DFT results

DFT-r2SCAN gives ScZr<sub>3</sub>O<sub>3</sub> (Pm-3m, #221) a net moment of 0.00 μB/atom.
r2SCAN+rVV10 gives La<sub>4</sub>ZnTe<sub>3</sub> (Pm-3m, #221) a net moment of 0.00 μB/atom.